Calculated properties

When Cd₅HgS₄Se₂ (P3̄m1, No. 164) is calculated with r2SCAN, the volume is 21.3 Å3/atom. We ran r²SCAN+D4 on La₂MgCd (P4/mmm, No. 123) and found that its volume is 30.4 Å3/atom. We ran HSE06 on MnCoPtNi (Pmmm, No. 47) (+1.5% biaxial strain in the (001) plane) and found that its volume is 13.8 Å3/atom. When Ga₃AsSb₂ (P3m1, No. 156) (at 8 GPa) is calculated with r²SCAN+SOC, the volume is 24.1 Å3/atom. When CuTaGe (I4/mmm, No. 139) is calculated with TM (remark: doubtful: the cell isn't fully relaxed), the volume is 14.4 Å3/atom. We ran revTPSS on Cu₃Al (I4/mmm, No. 139) and found that its volume is 11.9 Å3/atom. When LaSc4P4As (Imm2) is calculated with r2SCAN, the volume is 21.0 Å3/atom. When Ru5Si (Cmmm) is calculated with PBEsol, the volume is 13.3 Å3/atom.